DFT results

polar orthorhombic HfO₂ (Pca2₁, #29), scandium replacing hafnium, charge +1, spin 1, about C1 symmetry by DD-PBE0 on HSE06 geometries (remark: a lower, rearranged state exists; the electron may be partly the host's own) → net spin on all the Hf atoms -0.06 electrons, net spin on all the O atoms 2.07 electrons, net spin on all the Sc atoms -0.02 electrons
HfZrO4 (Pc), La on Zr's site next to Ta on Hf's site, polar orthorhombic phase, Hf and Zr in alternate (001) planes, charge +1, spin 1/2, about C1 symmetry by hybrid DFT (HSE06) (remark: a lower, rearranged state exists) → net spin on all the Hf atoms -0.01 electrons, net spin on all the La atoms 0.03 electrons, net spin on all the O atoms 0.99 electrons, net spin on all the Ta atoms 0.00 electrons, net spin on all the Zr atoms -0.02 electrons
HfO₄Si (I4₁/amd, #141), lanthanum replacing hafnium, charge +1, spin 1, about C1 symmetry by r2SCAN on HSE06 geometries (remark: the defect's images may have set the spin's place) → net spin on all the Hf atoms -0.04 electrons, net spin on all the La atoms 0.01 electrons, net spin on all the O atoms 2.06 electrons, net spin on all the Si atoms -0.03 electrons
hexagonal La2O3 (P-3m1), Hf on La's site next to a vacancy of O, charge -3, spin 1, on the O site with 4 La at a mean 2.39 Å, about Cs symmetry by r2SCAN on HSE06 geometries (remark: the ground state is unsure) → net spin on all the Hf atoms 0.10 electrons, net spin on all the La atoms 1.34 electrons, net spin on all the O atoms 0.55 electrons